Computed values

1. Al2Zr5O13 (P2/m): r2SCANh (remark: without LO-TO splitting) highest-frequency Γ mode without LO–TO splitting 1106 cm-1
2. MgGa(CN$_{2}$)N (P3m1): r2SCANh (remark: without LO-TO splitting) highest-frequency Γ mode without LO–TO splitting 2349 cm-1